First-principles data

Within GGA-PBEsol, ZnTeO4 (P2/c) (+3.6% biaxial strain parallel to (010)) is found to have a minimum optical phonon frequency ω_min at the Γ point (imaginary modes negative) of 103.2 cm⁻¹. Y2SiMoO8 (I-4) was studied in r²SCAN, where its minimum optical phonon frequency ω_min at the Γ point (imaginary modes negative) equals 91.41 cm⁻¹, its ⟨ε∞⟩ equals 4.299, its directionally averaged long-wavelength refractive index equals 2.073 and its birefringence (ne − no) equals -0.086. ZrCuAl2 (P4/mmm) was studied in GGA-PBEsol, where its minimum optical phonon frequency ω_min at the Γ point (imaginary modes negative) equals 115.2 cm⁻¹. CuHg2GaTe4 (Cm) (in the CuHg2InTe4 lattice) was studied in MACE-MPA-0 (machine-learned potential), where its minimum optical phonon frequency ω_min at the Γ point (imaginary modes negative) equals 25.09 cm⁻¹.